Q: What does r2SCAN give for an N vacancy near the interface of Si<sub>3</sub>N<sub>4</sub> on the polar faces of Al<sub>0.25</sub>Ga<sub>0.75</sub>N (Al<sub>0.25</sub>Ga<sub>0.75</sub>N side of interface 2, the N-face (000-1) of Al<sub>0.25</sub>Ga<sub>0.75</sub>N facing Si<sub>3</sub>N<sub>4</sub>, 5.8 Å in, 2 Al and 2 Ga neighbours) (remark: one site in one model; one charge is only metastable; the same calculation in HSE06 missed its lab check)?
A: The transition level above valence band of Al0.25Ga0.75N (+1/0) is 3.03 eV.

Task: estimate the TASK result for H_i near the Al<sub>2</sub>O<sub>3</sub>/Al<sub>0.25</sub>Ga<sub>0.75</sub>N(0001) interface (1.2 Å from interface 1 into the amorphous Al<sub>2</sub>O<sub>3</sub> layer, Ga-polar Al<sub>0.25</sub>Ga<sub>0.75</sub>N(0001) in contact with a-Al<sub>2</sub>O<sub>3</sub>, +1 charge state bonded to 1 O, -1 charge state bonded to 1 Al) (remark: one site in one model; a metastable level in HSE06; the H stays a proton, with its electrons on the stack's own atoms; its depth differs with its charge; the same calculation in HSE06 missed its lab check).
Answer: transition level above valence band of Al0.25Ga0.75N (0/-1) 2.09 eV

Q: What does TASK give for a N3≡Ga• dangling bond near the SiO<sub>2</sub>/Al<sub>0.25</sub>Ga<sub>0.75</sub>N polar-face interfaces (0.6 Å from interface 1 on the Al<sub>0.25</sub>Ga<sub>0.75</sub>N side, metal-face Al<sub>0.25</sub>Ga<sub>0.75</sub>N(0001) in contact with SiO<sub>2</sub>) (remark: one site in one model; the same calculation in HSE06 failed its lab check on Si and SiC)?
A: The transition level above valence band of Al0.25Ga0.75N (+1/0) is 2.51 eV and the transition level above valence band of Al0.25Ga0.75N (0/-1) is 3.61 eV.